Cs2Fe2VO5(PO4) (C2/m, monoclinic)
functional: r2SCAN+U
energy gain ΔE of the spin-spiral (SS) state vs. the lowest collinear state: 0.8 meV per magnetic atom
magnitude of the spin-spiral wave vector q: 311 ° per nm
spin-spiral wavelength λ: 12 Å
deviation from collinearity of the nearest mutually rotated spins in the spin spiral: 90 °

LiZn2ScS4 (lithium zinc scandium sulfide) (P3m1, trigonal)
functional: the RPA on formation and cohesion (on r2SCAN's orbitals)
E_coh (RPA): 3.83 eV/atom
energy of formation from the elements within the RPA: -1.51 eV/atom

hexagonal MnScO3
functional: r2SCAN+U, by a search for non-collinear orders
net magnetisation with non-collinear spins allowed: 0.00 μB per formula unit

LiSm2YTe5 (Immm)
functional: r²SCAN
volume: 38.4 Å^3/atom